Formula & Space group & Case & Functional & Remark & Result \\
\hline
CH3CH2OH* → CH2CH2OH* + H* step on the (0001) facet of Ru precovered with 1.3 DMPD per nm² & - & 1.59 nm² cell, dmpd: 2,4-dimethylpentadienyl & optB88-vdW//rev-vdW-DF2 & the same calculation in rev-vdW-DF2 missed its lab check on clean surfaces' barriers; any barrier to entering the layer is left out & apparent activation energy relative to the gas-phase reactant -0.01 eV \\
sapphire (aluminum(III) oxide) & - & defect pair of a F substitutional on O and a C substitutional on O (FO–CO), charge 0, spin 1/2, about C1 symmetry, nucleus: Al with 4 O at 1.82 to 2.08 Å and 1 C at 1.97 Å, 1.97 Å from the atom with the most spin & PBEsol on HSE06 geometries & - & e²qQ/h of ²⁷Al -11.2 MHz; site spin magnetisation (Voronoi-cell integration) 0.040 electrons \\
amorphous indium-gallium oxide (1:5 In:Ga) & - & Ga atom (neighbours O at 1.87, 1.87 and 1.91 Å; H at 1.62 Å; nearest metal Ga at 2.98 Å; 1.62 Å from the defect) at an O vacancy holding one H (charge -1; as H on metal; the missing O was bonded to 3 Ga; nearest metals Ga at 1.8 Å, Ga at 1.8 Å, Ga at 2.6 Å, Ga at 3.4 Å and Ga at 3.5 Å) & LAK on r²SCAN geometries & such values missed their lab check; a learned potential made the glass; metals trap two of the electrons, and in HSE06 such forms are almost never as stable as charge +1; includes a lasting rearrangement of the glass & ⁷¹Ga QCC (C_Q) 9.6 MHz; electric field gradient asymmetry parameter 0.76 \\
amorphous SiBCN with 8% H (modelled as Si28B24N54C8H10) & - & one Xe atom, at one cell's bottleneck, in a ring of 4 Si, 4 B, 2 C and 6 N atoms, centred 1.2 Å from the nearest atom of the undisturbed glass, closest contact Xe to H 2.65 Å & r²SCAN on r²SCAN+rVV10 geometries & not checked against measurements; the glass is a bond-switching model; bonds of the glass change & E_a for permeation (highest transition state on the easiest route through the glass vs. the free gas) 3.77 eV; diffusion energy barrier ΔE_diff (top of the easiest pathway through the glass, with the lowest-energy site as zero) 3.90 eV \\
CH2CCH on η2-CuAl(001), Al/Cu termination, axes chosen so that b < c < a & - & - & r²SCAN+rVV10//rev-vdW-DF2 & the same calculation in rev-vdW-DF2 missed its lab check & formation energy w.r.t. CH4(g) + H2(g) 3.83 eV \\
cubic boron monoarsenide & No. 216 & interstitial Sb (Sb_i) diffusion, path: the lowest for long-range travel, charge +1 & hybrid DFT (HSE06) & not checked against measurements & lowest principal component of the activation elastic dipole tensor, transition state minus the orientation average of the ground state (positive if the crystal expands) -14.5 eV; intermediate principal value of the saddle-point elastic dipole tensor relative to the orientation-averaged ground state (positive = expansive) -10.3 eV; highest principal value of the activation elastic dipole tensor (saddle point minus orientation-averaged ground state, positive for expansion) 17.0 eV \\
gas-phase reaction CoCp(CO)2 + SiF(OSiH3)3 → CoF(CO)2 + Si(OSiH3)3(cyclo[CHCHCHCHCH]) & - & second reactant: a molecular model of a fluoride; surface modeled: silica & ωB97M-V//ωB97X-D3(BJ) & not checked against measurements & ΔH_r(T = 298 K) 206.0 kJ mol⁻¹; reaction free energy ΔG at 100 °C and 1 bar 194.8 kJ mol⁻¹; reaction free energy ΔG at 200 °C and 1 bar 191.7 kJ mol⁻¹; reaction free energy ΔG at 300 °C and 1 bar 188.6 kJ mol⁻¹; reaction free energy ΔG at 400 °C and 1 bar 185.5 kJ mol⁻¹ \\
dimerized Ge(100)-(2×1) with each dimer atom's dangling bond saturated by one H & - & ordered monolayer of the alkene C13H24 (Ge-H* + R-CH=CH2 → Ge-CH2CH2R*, R = undec-10-enyl), molecules packed at 3.13 per nm², 1 to a cell & r²SCAN+rVV10 on rev-vdW-DF2 geometries & not checked against measurements & reaction energy per molecule relative to the uncoated surface and gas-phase molecules (negative = favorable) -2.35 eV \\
the gas-phase dissociative ionization e⁻ + SiMe3(hfac) → SiMe2(hfac)⁺ + CH3 + 2 e⁻ & - & hfac: hexafluoroacetylacetonato & PBE0-D3(BJ)//ωB97X-D3(BJ) & not checked against measurements & 0 K thermochemical limit for the reaction 8.47 eV \\
AlSb (F-43m) with Ge on 3.12% of the Al sites (5.4×10²⁰ cm⁻³) & - & periodic array of neutral dopants, at the undoped r2SCAN+rVV10 lattice, site symmetry -43m & DFT (r2SCAN) & not checked against measurements & average Ge nearest-neighbor distance 2.725 Å; displacement of the Ge atom from its ideal lattice site 0.00 Å; mag. moment/dopant 0.23 Bohr magnetons; avg. NN bond length of the replaced host atom (undoped) 2.667 Å \\
4H-SiC(0001), with one H on each top Si atom & - & recoil ejection of SiH from the surface, kick 50° from the outward normal at a random open azimuth to the group SiH as a whole, which has 3 Si-C bonds to the surface and whose Si lies 1.49 Å below the highest atom, 0.98 nm² cell at 0 K, one trajectory after a recoil of 14.91 eV & r²SCAN molecular dynamics & - & E_k of SiH normal to the surface (t = 8.36 fs) 5.19 eV; E_k of SiH normal to the surface (t = 17.41 fs) 3.53 eV; E_k of SiH normal to the surface (t = 29.84 fs) 2.27 eV; E_k of SiH normal to the surface (t = 43.39 fs) 1.60 eV; E_k of SiH normal to the surface (t = 59.97 fs) 1.24 eV; E_k of SiH normal to the surface (t = 78.38 fs) 0.82 eV \\
the aqueous cleavage of the Si-O bond of Si(CH=CH2)(CH3)2-OSiH3 (a cluster model of a silylated oxide or low-k film) by HF & - & 3 further explicit waters, etchant at 1 mol/L, associative path & ωB97M-V/SMD//B3LYP-D4 & this method missed its lab check & ΔG of the reactant complex vs. separated reactants (25 °C) 26.1 kJ mol⁻¹; Gibbs free energy of the first transition state (Si-F bond formation and 2 H transfers) relative to the separated reactants at 25 °C 98.5 kJ mol⁻¹; G(adduct intermediate) − G(separated reactants) at 25 °C 95.5 kJ mol⁻¹; relative Gibbs energy of the post-reaction complex (25 °C, separated reactants as zero) 15.6 kJ mol⁻¹ \\